r2SCAN predicts that a neutral Ni-on-Pt antisite in LaPtNiAl (R3m) (32-atom cell, from the pure elements) has an energy of formation of 1.53 eV.
r2SCAN gives a mercury substitutional on gallium (Hg_{Ga}) in CdGaNO (Pca2_1) (1 in 8) a unit-cell edge length a of 5.825 Å, a unit cell dimension b of 6.956 Å, a lattice constant c of 5.462 Å, a mean dopant–neighbour distance over the 4 closest atoms of 2.242 Å and a relative change in volume per atom of 3.075 %.